Computed values

compound  space group  system  functional  remark  result
zincblende Si0.5Ge0.5  -  (Va_Si + Sn_Ge) complex, chemically ordered alloy, most stable configuration at every charge state  DD-r²SCAN  not checked against measurements  lowest eigenvalue of the elastic dipole tensor in charge state -1, with the Fermi level at the VBM (positive for lattice expansion) -18.9 eV; intermediate principal double-force moment of the defect (elastic dipole, positive = expansive), charge -1, Fermi level at the top of the valence band -1.8 eV; largest principal value of the elastic dipole tensor in charge state -1 with the Fermi level at the VBM (positive for lattice expansion) 2.6 eV
monoclinic HfO2  P21/c  (Mg_Hf + In_Hf) complex, energetically preferred configuration in each charge state  DFT-r2SCAN  the pair may not be bound; not checked against measurements  lowest eigenvalue of the elastic dipole tensor in charge state -3, with the Fermi level at the VBM (positive for lattice expansion) 1.7 eV; intermediate principal double-force moment of the defect (elastic dipole, positive = expansive), charge -3, Fermi level at the top of the valence band 5.1 eV; largest principal value of the elastic dipole tensor in charge state -3 with the Fermi level at the VBM (positive for lattice expansion) 17.1 eV
sinoite (Si2N2O)  -  (N_O + C_N) complex, energetically preferred configuration in each charge state  DFT-r2SCAN  not checked against measurements  lowest eigenvalue of the elastic dipole tensor in charge state 0 (positive for lattice expansion) -14.6 eV; second-largest principal component of the elastic dipole tensor for charge state 0 (positive if the defect expands the lattice) 2.4 eV; largest principal value of the elastic dipole tensor in charge state 0 (positive for lattice expansion) 11.2 eV
ZB InP  -  Ni_i, minimum-energy geometry along the jump path  DFT-PBEsol  the same calculation in r2SCAN missed its lab check  lowest eigenvalue of the elastic dipole tensor in charge state 0 (positive for lattice expansion) 0.0 eV; second-largest principal component of the elastic dipole tensor for charge state 0 (positive if the defect expands the lattice) 0.0 eV; largest principal value of the elastic dipole tensor in charge state 0 (positive for lattice expansion) 4.5 eV
A-type La2O3  -  (N_O + Al_La) complex, energetically preferred configuration in each charge state  DFT-HSE06  not checked against measurements  lowest eigenvalue of the elastic dipole tensor in charge state -1, with the Fermi level at the VBM (positive for lattice expansion) -5.8 eV; intermediate principal double-force moment of the defect (elastic dipole, positive = expansive), charge -1, Fermi level at the top of the valence band -5.4 eV; largest principal value of the elastic dipole tensor in charge state -1 with the Fermi level at the VBM (positive for lattice expansion) 2.7 eV
diamond (C)  -  Hf_C, energetically preferred configuration in each charge state  DFT-r2SCAN  -  lowest eigenvalue of the elastic dipole tensor in charge state +1, with the Fermi level at the VBM (positive for lattice expansion) 25.6 eV; intermediate principal double-force moment of the defect (elastic dipole, positive = expansive), charge +1, Fermi level at the top of the valence band 47.4 eV; largest principal value of the elastic dipole tensor in charge state +1 with the Fermi level at the VBM (positive for lattice expansion) 61.5 eV
4H-SiC  P63mc  Al on Si's site next to C on Si's site, in its lowest form at each charge  DFT-HSE06  not checked against measurements  lowest eigenvalue of the elastic dipole tensor in charge state -1, with the Fermi level at the VBM (positive for lattice expansion) -11.4 eV; intermediate principal double-force moment of the defect (elastic dipole, positive = expansive), charge -1, Fermi level at the top of the valence band -9.1 eV; largest principal value of the elastic dipole tensor in charge state -1 with the Fermi level at the VBM (positive for lattice expansion) -7.1 eV
wurtzite ZnO  P63mc  (Sn_Zn + Si_Zn) complex, energetically preferred configuration in each charge state  DFT-HSE06  not checked against measurements  lowest eigenvalue of the elastic dipole tensor in charge state +2, with the Fermi level at the VBM (positive for lattice expansion) 7.1 eV; intermediate principal double-force moment of the defect (elastic dipole, positive = expansive), charge +2, Fermi level at the top of the valence band 7.3 eV; largest principal value of the elastic dipole tensor in charge state +2 with the Fermi level at the VBM (positive for lattice expansion) 14.6 eV